Calculated properties

amorphous InGaZnO4 of low density (4.75 g/cm³), O atom (bonded to 2 In, 1 Ga and 1 Zn at 2.02 to 2.30 Å), defect-free, quenched sample 6
functional: r²SCAN with semicore states
remark: such values missed their lab check; a learned potential made the glass; the sign means little, as η is near 1
C_Q(¹⁷O): -2.53 MHz